Calculated properties

BeCo2O4 (Fd-3m, No. 227) by HSEsol => cell volume per atom 8 A^3/atom
Sc3O4(131) surface (Cmmm, No. 65) by DFT (r2SCAN) => electron work function 3.3 eV